Calculated properties

Q: What does rev-vdW-DF2 give for an ordered monolayer of the aminosilane C10H17NSi (O-H* + R-SiMe2(NMe2) → O-SiMe2R* + HNMe2, R = phenyl) on hydroxylated (001) surface of monoclinic HfO2, with 7.6 bridging OH per square nanometre (grafting density 2.53 molecules/nm², 2 per simulation cell) (remark: this kind of calculation missed its lab check; such changes were mostly too negative)?
A: The work function shift ΔΦ on coating (vacuum-level step, excluding band bending) is -0.48 eV.

Q: What does BEEF-vdW on rev-vdW-DF2 geometries give for an ordered monolayer of the carboxylic acid C12H22O2 (R-COOH → RCOO* + H*, R = undec-10-enyl, H* on a surface anion) on bare anatase TiO2(101) (3.45 molecules per nm², 2 per cell) (remark: this kind of calculation missed its lab check; such changes were mostly too negative)?
A: The work function shift ΔΦ on coating (vacuum-level step, excluding band bending) is -0.90 eV.

Task: estimate the rev-vdW-DF2 result for an ordered monolayer of the silanetriol C12H25F3O3Si (O-H* + R-Si(OH)3 → O-Si(OH)2R* + H2O, R = 12,12,12-trifluorododecyl) on OH-saturated 4H-SiC(0001), each outermost Si carrying one OH (grafting density 3.49 molecules/nm², 2 per simulation cell) (remark: this kind of calculation missed its lab check; on the hexagonally stacked one of this polytype's two terraces; such changes were mostly too negative; the silanes aren't cross-linked; the uncoated slab has two close forms, which differ in work function).
Answer: work function shift ΔΦ on coating (vacuum-level step, excluding band bending) 2.11 eV

Task: estimate the optB88-vdW on rev-vdW-DF2 geometries result for an ordered monolayer of the alkyne C10H18 (R-C≡CH → RCC* + ½ H2, R = octyl) on clean Ni(111) (grafting density 5.5 molecules/nm², 2 per simulation cell) (remark: this kind of calculation missed its lab check; such changes were mostly too negative; noisy by about 0.05 eV).
Answer: WF shift vs. uncoated substrate -1.47 eV

Task: estimate the BEEF-vdW on rev-vdW-DF2 geometries result for an ordered monolayer of the carboxylic acid C9H18O2 (R-COOH → RCOO* + ½ H2, R = octyl) on clean Al(111) (grafting density 4.15 molecules/nm², 2 per simulation cell) (remark: this kind of calculation missed its lab check; such changes were mostly too negative; a thicker slab binds a little more weakly).
Answer: WF shift vs. uncoated substrate -1.58 eV

Q: What does r2SCAN+rVV10 on rev-vdW-DF2 geometries give for an ordered monolayer of the carboxylic acid C12H24O3 (R-COOH → RCOO* + ½ H2, R = 11-hydroxyundecyl) on clean Ta(110) (grafting density 4.35 molecules/nm², 1 per simulation cell) (remark: this kind of calculation missed its lab check; such changes were mostly too negative; a carboxylate has bent over, and binds through its carbon too)?
A: The WF shift vs. uncoated substrate is -1.37 eV.

Task: estimate the BEEF-vdW on rev-vdW-DF2 geometries result for an ordered monolayer of the carboxylic acid C13H26O2 (R-COOH → RCOO* + H*, R = dodecyl, H* on a surface anion) on clean (10-10) facet of GaN (grafting density 4.06 molecules/nm², 2 per simulation cell) (remark: this kind of calculation missed its lab check; such changes were mostly too negative).
Answer: work function shift ΔΦ on coating (vacuum-level step, excluding band bending) -0.80 eV

Q: What does optB88-vdW on rev-vdW-DF2 geometries give for an ordered monolayer of the thiol C6H5F9S (R-SH → RS* + ½ H2, R = 1H,1H,2H,2H-perfluorohexyl) on clean Co(0001) (grafting density 3.81 molecules/nm², 2 per simulation cell) (remark: this kind of calculation missed its lab check; such changes were mostly too negative; noisy by about 0.05 eV)?
A: The WF shift vs. uncoated substrate is 0.39 eV.

Task: estimate the BEEF-vdW on rev-vdW-DF2 geometries result for an ordered monolayer of the amine C10H6F17N (R-NH2 → RNH2*, R = 1H,1H,2H,2H-perfluorodecyl) on bare rutile SnO2(110) (grafting density 2.33 molecules/nm², 1 per simulation cell) (remark: this kind of calculation missed its lab check; sensitive to the slab's thickness; such changes were mostly too negative).
Answer: work function shift ΔΦ on coating (vacuum-level step, excluding band bending) -1.41 eV

Q: What does rev-vdW-DF2 give for an ordered monolayer of the alkyne C8H6 (R-C≡CH → RCC* + ½ H2, R = phenyl) on clean (110) facet of RuAl (grafting density 3.19 molecules/nm², 2 per simulation cell) (remark: this kind of calculation missed its lab check; r2SCAN+rVV10's magnetism here may be an artefact; such changes were mostly too negative)?
A: The WF shift vs. uncoated substrate is -1.05 eV.

Q: What does optB88-vdW on rev-vdW-DF2 geometries give for an ordered monolayer of the thiol C6H6S (R-SH → RS* + H*, R = phenyl, H* on a surface anion) on pristine (1-102) face of the α polymorph of Al2O3 (grafting density 2.74 molecules/nm², 2 per simulation cell) (remark: this kind of calculation missed its lab check; such changes were mostly too negative)?
A: The work function shift ΔΦ on coating (vacuum-level step, excluding band bending) is 0.01 eV.

Task: estimate the r2SCAN+rVV10 on rev-vdW-DF2 geometries result for an ordered monolayer of the alkyne C20H38 (R-C≡CH → RCC* + ½ H2, R = octadecyl) on clean (100) facet of TiN (grafting density 3.74 molecules/nm², 1 per simulation cell) (remark: this kind of calculation missed its lab check; such changes were mostly too negative).
Answer: WF shift vs. uncoated substrate 0.96 eV

Q: What does r2SCAN+rVV10 on rev-vdW-DF2 geometries give for an ordered monolayer of the phosphonic acid C8H19O3P (R-PO(OH)2 → RPO3H* + ½ H2, R = octyl) on clean (100) facet of TiC (grafting density 3.06 molecules/nm², 2 per simulation cell) (remark: this kind of calculation missed its lab check; such changes were mostly too negative)?
A: The WF shift vs. uncoated substrate is -0.18 eV.

Q: What does BEEF-vdW on rev-vdW-DF2 geometries give for an ordered monolayer of the alkyne C10H18 (R-C≡CH → RCC* + ½ H2, R = octyl) on clean Ir(111) (grafting density 4.49 molecules/nm², 2 per simulation cell) (remark: this kind of calculation missed its lab check; such changes were mostly too negative)?
A: The WF shift vs. uncoated substrate is -1.76 eV.

Task: estimate the rev-vdW-DF2 result for an ordered monolayer of the thiol C18H38S (R-SH → RS* + ½ H2, R = octadecyl) on bare θ-TaN(0001), Ta termination (grafting density 3.84 molecules/nm², 2 per simulation cell) (remark: this kind of calculation missed its lab check; such changes were mostly too negative).
Answer: WF shift vs. uncoated substrate -1.90 eV

Q: What does BEEF-vdW on rev-vdW-DF2 geometries give for an ordered monolayer of the amine C6H7N (R-NH2 → RNH2*, R = phenyl) on clean Pd(111) (grafting density 3.81 molecules/nm², 2 per simulation cell) (remark: this kind of calculation missed its lab check; r2SCAN+rVV10's magnetism here may be an artefact; such changes were mostly too negative)?
A: The WF shift vs. uncoated substrate is -2.03 eV.

Task: estimate the rev-vdW-DF2 result for an ordered monolayer of the alkyne C14H26 (R-C≡CH → RCC* + ½ H2, R = dodecyl) on clean Ag(111) (grafting density 4.63 molecules/nm², 1 per simulation cell) (remark: this kind of calculation missed its lab check; such changes were mostly too negative).
Answer: WF shift vs. uncoated substrate -1.59 eV

Q: What does BEEF-vdW on rev-vdW-DF2 geometries give for an ordered monolayer of the carboxylic acid C11H5F17O2 (R-COOH → RCOO* + H*, R = 1H,1H,2H,2H-perfluorodecyl, H* on a surface anion) on clean (100) facet of MgO (grafting density 2.84 molecules/nm², 1 per simulation cell) (remark: this kind of calculation missed its lab check; such changes were mostly too negative)?
A: The work function shift ΔΦ on coating (vacuum-level step, excluding band bending) is 2.19 eV.

Q: What does BEEF-vdW on rev-vdW-DF2 geometries give for an ordered monolayer of the alcohol C18H38O (R-OH → RO* + H*, R = octadecyl, H* on a surface anion) on bare AlN(10-10) (4.32 molecules per nm², 2 per cell) (remark: this kind of calculation missed its lab check; such changes were mostly too negative)?
A: The work function shift ΔΦ on coating (vacuum-level step, excluding band bending) is -0.09 eV.

Q: What does r2SCAN+rVV10 on rev-vdW-DF2 geometries give for an ordered monolayer of the carboxylic acid C3H6O2 (R-COOH → RCOO* + ½ H2, R = ethyl) on clean Pt(111) (grafting density 3.75 molecules/nm², 1 per simulation cell) (remark: this kind of calculation missed its lab check; such changes were mostly too negative)?
A: The WF shift vs. uncoated substrate is -1.92 eV.

Task: estimate the optB88-vdW on rev-vdW-DF2 geometries result for an ordered monolayer of the thiol C12H26S (R-SH → RS* + ½ H2, R = dodecyl) on clean Nb(110) (grafting density 3.72 molecules/nm², 2 per simulation cell) (remark: this kind of calculation missed its lab check; such changes were mostly too negative; noisy by about 0.05 eV).
Answer: WF shift vs. uncoated substrate -1.87 eV

Q: What does optB88-vdW on rev-vdW-DF2 geometries give for an ordered monolayer of the phosphonic acid C18H39O3P (R-PO(OH)2 → RPO3H* + H*, R = octadecyl, H* on a surface anion) on clean (110) facet of RuO2 (grafting density 5.1 molecules/nm², 2 per simulation cell) (remark: this kind of calculation missed its lab check; r2SCAN+rVV10's magnetism here may be an artefact; such changes were mostly too negative; noisy by about 0.05 eV; not every molecule is bonded to the surface; protons moved, so the layer isn't quite the equation's product; without spin, though the layer may be magnetic)?
A: The WF shift vs. uncoated substrate is -0.81 eV.

Q: What does BEEF-vdW on rev-vdW-DF2 geometries give for an ordered monolayer of the carboxylic acid C7H6O2 (R-COOH → RCOO* + H*, R = phenyl, H* on a surface anion) on clean h-La2O3(0001) surface (grafting density 4.99 molecules/nm², 2 per simulation cell) (remark: this kind of calculation missed its lab check; such changes were mostly too negative; includes a rearrangement of the surface)?
A: The work function shift ΔΦ on coating (vacuum-level step, excluding band bending) is -0.77 eV.

Task: estimate the r2SCAN+rVV10 on rev-vdW-DF2 geometries result for an ordered monolayer of the alcohol C8H18O (R-OH → RO* + H*, R = octyl, H* on a surface anion) on bare tetragonal SrTiO3(001), SrO-ended (4.95 molecules per nm², 3 per cell) (remark: this kind of calculation missed its lab check; such changes were mostly too negative).
Answer: work function shift ΔΦ on coating (vacuum-level step, excluding band bending) 2.08 eV